crystal; space group; case; theory; remark; result
FeRuSr₄O₈; Cmmm, #65; neutral O-site vacancy (V_O) (next to 1 Ru), 28-atom supercell, referenced to the pure elements; LDA; doubtful: it includes the strain energy of another functional's geometry; ΔE_f 4.96 eV
SnPdSe₂; R3̄m, #166; (112̄0) surface plane, 3.9 Å slab; HSE06; doubtful: it includes the strain energy of another functional's geometry; γ_surf 0.19 J/m^2
MgBiO3; R3; Pb substituting for Bi (site 1 of 2), 12.5% Pb; HSE06; -; "calculated maximum bandgap in the neighbourhood of the Fermi energy 1.111 eV; calculated HOMO-LUMO energy gap ΔE_HL 0.000 eV"
In₅Sr; F4̄3m, #216; neutral Sr on the In site (Sr_In) (6-fold site), 24-atom supercell, In-rich conditions; PET-OMat-S (machine-learned potential); -; ΔE_f 0.99 eV
WNbS₃Se; P3m1, #156; neutral S-site vacancy (V_S) (site 1 of 6), 48 atoms per supercell; r2SCAN; -; electronic density of states near the Fermi level (within about 0.4 eV) 0.392 states/eV per atom
Zn₄CdMgS₆; Cm, #8; -; MACE-MPA-0 (machine-learned potential); -; B_0 65 GPa
ZnHf₅; Cmmm, #65; (010) surface plane, 6.5 Å slab; PBEsol; -; WF 3.99 eV
Al₅Ni₄Ru; P4/mmm, #123; substitutional Cd impurity at the Al site (Cd_Al) (site 3 of 3), 1/20 substitution; r2SCAN; -; substitution energy E_sub 1.83 eV
ScRuNiZn; F-43m; (110) surface, 4.3 Å film; HSE06; doubtful: it includes the strain energy of another functional's geometry; γ_surf 1.58 J/m^2
La3Zn2Ga; Cmmm; (100) surface, 5.2 Å film; mBEEF; -; WF 2.75 eV
In₂PdPtTi₂; P6̄m2, #187; substitutional Pb impurity at the In site (Pb_In) (next to 3 Pd, 2 Pt and 6 Ti), 1/12 substitution; r2SCAN; -; "a 4.635 Å; c-axis lattice parameter 5.605 Å; avg. dopant–NN distance (11 neighbors) 2.923 Å; change in cell volume per atom 0.664 %"
SnCuCoSc; F4̄3m, #216; -; r2SCAN; -; a 6.252 Å